Simulation summary

Crystal	Space group	Case	experiment	Functional	Remark	Result
CuInTe2	C2/m	(010) surface, 8.3 Å film	-	PBEsol	-	WF 4.83 eV
theophrastite (H2NiO2)	-	atomically thin sheet, layer number N = 1	-	HSE03	-	magnetization M 0.40 μB/atom
Sc2Sb2SeTe5	Cm	atomically thin sheet, layer number N = 1	-	PBEsol	doubtful	CBM depth below vacuum 4.78 eV
GeSiO4(110)	C222_1	film thickness 15.2 Å	-	PBE0@PBE	-	calculated band gap 6.59 eV
AuBr	P4_2/ncm	atomically thin sheet, 2-layer slab	-	HSE06@PBE	-	calculated band gap 2.59 eV
Ir3Al	Pm-3m	neutral Al vacancy, 32-atom cell, Ir-rich	-	rev-vdW-DF2	doubtful: it includes the strain energy of another functional's geometry	defect formation enthalpy ΔH_f 2.46 eV
GaAlPAs	R3m	neutral native P interstitial, relative to the pure elements, supercell of 28 atoms	-	PBEsol	-	defect formation enthalpy ΔH_f 2.79 eV
InAlN2	P3m1	-	Al0.5In0.5N (alloy, wurtzite, P63mc): optical gap 2.56 eV (film, sputtered on sapphire, degenerate n-type 10^20-10^21 cm-3, Burstein-Moss shifted)	PBE	-	calculated largest E_g near the Fermi energy 0.642 eV; calculated ε(lowest unoccupied) − ε(highest occupied) 0.642 eV